(0 1 0) Cl3FK2V surface [Immm], d_slab = 7.3 Å
functional: HSE12s
remark: not the ground state
theoretical band gap: 3.42 eV

CoPt, slab cut parallel to the (001) plane, ~7 Å thick, outermost Pt replaced by Ni
functional: HSE06
theoretical band gap: 0.00 eV